Simulation summary

| Crystal | System | Functional | Remark | Result |
|---|---|---|---|---|
| vdW heterojunction of 1L PtSe₂ on 1L HfSe₂ with antiparallel AbC-BaC stacking order | registry given bottom first, anions in caps, strained to a shared lattice constant a | LDA | not checked against measurements | energy relative to AbC AcB stacking 23.99 meV per unit cell; interlayer spacing between the facing atomic planes 2.929 Å; electrostatic potential step (vacuum above minus below) -231.6 mV; interlayer shear mode of rigid layers 11.7 cm-1; interlayer breathing mode of rigid layers 26.3 cm-1 |
| stack of two oppositely oriented ZrSe₂ monolayers in the AbC CbA arrangement | atomic planes listed from the bottom, A/B/C for anions and a/b/c for cations | HSE06-D3(BJ) on r²SCAN+rVV10 geometries | not checked against measurements; sensitive to the layer spacing, which this method didn't relax | energy relative to AbC AcB stacking 115.26 meV per unit cell |
| antiparallel bilayer PtS₂ halfway between the AbC AcB and AbC BaC stackings | biaxially strained by +4%, stacking written from the bottom layer up, anion sites capitalized | HSE06-D3(BJ) on r²SCAN+rVV10 geometries | not checked against measurements; sensitive to the layer spacing, which this method didn't relax | energy relative to AbC AcB stacking 39.89 meV per unit cell |
| antiparallel bilayer HfS₂ halfway between the AbC AcB and AbC BaC stackings | biaxially strained by -4%, stacking written from the bottom layer up, anion sites capitalized | r²SCAN+rVV10 | not checked against measurements | energy relative to AbC AcB stacking 11.03 meV per unit cell; interlayer spacing between the facing atomic planes 3.151 Å |
| antiparallel bilayer of PtSe2 on HfS2 midway between AbC AcB and AbC BaC stacking | registry given bottom first, anions in caps, strained to a shared lattice constant a | HSE06-D3(BJ) on r²SCAN+rVV10 geometries | not checked against measurements; sensitive to the layer spacing, which this method didn't relax | energy relative to AbC AcB stacking 31.61 meV per unit cell |
| antiparallel bilayer of SnSe2 on HfSe2 in AbC CbA stacking | registry given bottom first, anions in caps, strained to a shared lattice constant a | optB86b-vdW | not checked against measurements; sensitive to the choice of valence shells | energy relative to AbC AcB stacking 78.17 meV per unit cell; interlayer spacing between the facing atomic planes 3.656 Å |
| an antiparallel bilayer of HfSe2 in AbC CbA stacking | at +2% biaxial strain, sites lettered from the bottom, anions in capitals | r²SCAN+rVV10 | not checked against measurements | energy relative to AbC AcB stacking 69.15 meV per unit cell; interlayer spacing between the facing atomic planes 3.759 Å |
| antiparallel bilayer of PtSe2 on SnS2 in AbC CbA stacking | registry given bottom first, anions in caps, strained to a shared lattice constant a | optB86b-vdW | not checked against measurements; sensitive to the choice of valence shells | energy relative to AbC AcB stacking 89.35 meV per unit cell; interlayer spacing between the facing atomic planes 3.659 Å |
| an antiparallel bilayer of SnS2 on HfS2 with its upper layer shifted 5/12 of the cell's long diagonal from AbC CbA stacking | sites lettered from the bottom, anions in capitals, strained to a common lattice, AbC AcB is at 1/3 | r²SCAN+rVV10 | not checked against measurements | energy relative to AbC AcB stacking 9.44 meV per unit cell; interlayer spacing between the facing atomic planes 3.120 Å; electrostatic potential step (vacuum above minus below) 17.6 mV |
| an antiparallel bilayer of PtSe2 with its upper layer shifted 1/6 of the cell's long diagonal from AbC CbA stacking | at -2% biaxial strain, sites lettered from the bottom, anions in capitals, AbC AcB is at 1/3 | r²SCAN+rVV10 | not checked against measurements | energy relative to AbC AcB stacking 62.55 meV per unit cell; interlayer spacing between the facing atomic planes 3.548 Å; electrostatic potential step (vacuum above minus below) 10.0 mV |
| an antiparallel bilayer of SnSe2 in AbC CbA stacking | sites lettered from the bottom, anions in capitals | LDA | not checked against measurements | energy relative to AbC AcB stacking 114.89 meV per unit cell; interlayer spacing between the facing atomic planes 3.745 Å |
| stack of two oppositely oriented SnS₂ monolayers in the AbC CbA arrangement | biaxially strained by +4%, stacking written from the bottom layer up, anion sites capitalized | r²SCAN+rVV10 | not checked against measurements | energy relative to AbC AcB stacking 90.03 meV per unit cell; interlayer spacing between the facing atomic planes 3.830 Å |
| vdW heterojunction of 1L HfS₂ on 1L ZrS₂ with antiparallel AbC-BaC stacking order | registry given bottom first, anions in caps, strained to a shared lattice constant a | rev-vdW-DF2 | not checked against measurements; sensitive to the choice of valence shells | energy relative to AbC AcB stacking 2.45 meV per unit cell; interlayer spacing between the facing atomic planes 3.009 Å |
| vdW heterojunction of 1L SnSe₂ on 1L ZrSe₂ with antiparallel AbC-BaC stacking order | registry given bottom first, anions in caps, strained to a shared lattice constant a | rev-vdW-DF2 | not checked against measurements; sensitive to the choice of valence shells | energy relative to AbC AcB stacking 15.72 meV per unit cell; interlayer spacing between the facing atomic planes 3.086 Å |